[vdW-DF-cx] orthorhombic TiTaP (#59), at the lattice parameters of TiVP: DOS within ~0.2 eV of EF = 0.465 states/eV per atom